Q: What does r2SCAN+rVV10 give for MnBeGeTe4 (I-4)?
A: The bulk modulus B is 37 GPa.

Task: estimate the r2SCAN meta-GGA result for CdTlI3 (Pnma).
Answer: bulk modulus B 16 GPa

Q: What does r2SCAN+rVV10 give for ScKS2 (P63/mmc)?
A: The bulk modulus B is 56 GPa.

Q: What does DFT (PBE) give for Sm3Ir4Ga4 (Immm)?
A: The bulk modulus B is 118 GPa.

Task: estimate the r2SCAN+rVV10 result for Rb2Tl2Al3F13 (P2/m).
Answer: bulk modulus B 32 GPa

Task: estimate the r2SCAN meta-GGA result for Re2Rh2Ir (Cmcm).
Answer: bulk modulus B 358 GPa

Task: estimate the r2SCAN meta-GGA result for NaSbN2 (R-3m).
Answer: bulk modulus B 115 GPa

Q: What does r2SCAN meta-GGA give for Os5Ni3 (P-6m2)?
A: The bulk modulus B is 352 GPa.